Computed values

LAK gives Hf2Zr3O10 (C2/m) (remark: doubtful) a hole conductivity effective mass (directional harmonic mean) of 0.718 m_e.
PBE predicts that Pb3Sn2Se2Te3 (I4mm) (uniaxial strain ∥ [110]: +1.5%) (remark: doubtful: the gap is so narrow that the bands may be inverted) has a hole conductivity effective mass (directional harmonic mean) of 0.156 m_e.
PBEsol predicts that hafnium germanate (P-42_1m) (+1.2% equibiaxial strain in (001)) has a hole conductivity effective mass (directional harmonic mean) of 1.915 m_e, an E_strained − E_unstrained of 3.208 meV/atom and a ⟨σ∥⟩ (tension positive) of 4.203 GPa.
SCAN gives Hf3SnO8 (hafnium tin oxide) (Cmmm) (remark: doubtful) a hole conductivity effective mass (directional harmonic mean) of 0.858 m_e.
PBE predicts that La2NiO4 (Fmmm) (+1.5% shear strain between [110] and [001]) (remark: doubtful) has a hole conductivity effective mass (directional harmonic mean) of 0.530 m_e.
PBEsol predicts that HfZrTi2O8 (hafnium zirconium titanium oxide) (C2/m) (+0.5% equibiaxial strain in (100)) has a hole conductivity effective mass (directional harmonic mean) of 1.980 m_e, an E_strained − E_unstrained of 0.494 meV/atom and a ⟨σ∥⟩ (tension positive) of 1.512 GPa.
PBEsol predicts that SnGe3Si2N8 (Imm2) (+2% biaxial strain in the (001) plane, other dimensions held) (remark: doubtful) has a hole conductivity effective mass (directional harmonic mean) of 0.946 m_e.
PBE+D3(BJ) predicts that selenium dioxide (Pmc2_1) ((001)-plane biaxial strain: +2%, cell clamped out of plane) has a hole conductivity effective mass (directional harmonic mean) of 2.491 m_e, an E_strained − E_unstrained of 2.417 meV/atom and a ⟨σ∥⟩ (tension positive) of 1.467 GPa.